Task: estimate the r2SCAN+rVV10 result for InRuBaP (P4/nmm).
Answer: enthalpy of formation -0.81 eV/atom

Q: What does DFT-r2SCAN give for V$_{2}$CuO$_{6}$ (C2/c)?
A: The enthalpy of formation is -2.12 eV/atom.

Q: What does DFT-r2SCAN give for CoBa$_{3}$C$_{4}$ (C2/m)?
A: The enthalpy of formation is -0.07 eV/atom.

Q: What does DFT-r2SCAN give for Zn$_{5}$Co$_{5}$Y$_{2}$ (Pmmm)?
A: The enthalpy of formation is -0.17 eV/atom.

Q: What does DFT-r2SCAN give for Bi$_{2}$FrF$_{7}$ (Cmmm)?
A: The enthalpy of formation is -2.68 eV/atom.

Task: estimate the DFT-r2SCAN result for Zn$_{2}$Zr$_{3}$ (C2/m).
Answer: enthalpy of formation -0.20 eV/atom

Q: What does DFT-r2SCAN give for MnNdGe (P4/nmm)?
A: The enthalpy of formation is -0.69 eV/atom.

Task: estimate the DFT-r2SCAN result for Co2RhS4 (Imma).
Answer: enthalpy of formation -0.57 eV/atom

Task: estimate the r2SCAN+rVV10 result for ZnBiO$_{2}$F (P2$_{1}$/m).
Answer: enthalpy of formation -1.80 eV/atom

Q: What does DFT-r2SCAN give for Ce3NiSiS7 (P63)?
A: The enthalpy of formation is -1.79 eV/atom.

Task: estimate the DFT-r2SCAN result for UPdPbO$_{6}$ (P$\bar{3}$1c).
Answer: enthalpy of formation -1.88 eV/atom

Task: estimate the DFT-r2SCAN result for BaAg2In (R-3m).
Answer: enthalpy of formation -0.32 eV/atom

Task: estimate the DFT-r2SCAN result for Tl2Mn2SnS6 (C2/m).
Answer: enthalpy of formation -0.67 eV/atom

Task: estimate the DFT-r2SCAN result for ZnMg$_{3}$Li$_{6}$ (P2$_{1}$/m).
Answer: enthalpy of formation -0.05 eV/atom

Task: estimate the DFT-r2SCAN result for Al$_{2}$SrGe$_{2}$ (Pnma).
Answer: enthalpy of formation -0.45 eV/atom

Task: estimate the DFT-r2SCAN result for PtTi$_{6}$Se$_{2}$ (P$\bar{6}$2m).
Answer: enthalpy of formation -0.82 eV/atom